Calculations on a neutral Zn vacancy (site 3 of 5) in tetragonal AlCa$_{2}$Zn$_{7}$ (P$\bar{4}$m2, no. 115) (30-atom simulation cell, with respect to the elemental phases) with PBEsol yield a formation enthalpy of 1.38 eV.
Calculations on monoclinic NbS$_{2}$Se$_{2}$Sn (C2/m, no. 12) with LDA yield a DOS near E$_{F}$ (about ±0.2 eV) of 0.415 states/eV per atom.
Calculations on a neutral Pt vacancy in PtSbS (P213) (24-atom cell, from the pure elements) with PBEsol yield a formation enthalpy of 0.86 eV.
Calculations on tetragonal Cd$_{2}$S$_{3}$Sn$_{2}$Te (P4mm, no. 99) with HSE06 yield a theoretical E$_{g}$ of 0.00 eV.
Calculations on the tetragonal TaTi (0 0 1) surface (P4/nmm, no. 129) (film 6.4 angstroms in thickness) with LDA yield an electron work function of 3.50 eV.
With r²SCAN, we obtain for the (001) surface of MoNi2 (Cmcm) (8.3 Å film) a DOS near E$_{F}$ (about ±0.2 eV) of 0.862 states/eV per atom.
With HSE06, we obtain for Gd substituting for La (site 1 of 2) in CaLa5S8 (I-4) (1 in 10) a spin polarisation near the Fermi level of -0.01 %, a total spin moment m$_{s}$ of the cell of 7.102 μB and a highest spin moment of any atom of 7.263 μB.
With PBEsol, we obtain for W at the Cu position in L12 AuCu$_{3}$ (Pm$\bar{3}$m, no. 221) (1 of 24 replaced) a DOS near E$_{F}$ (about ±0.4 eV) of 0.405 states/eV per atom.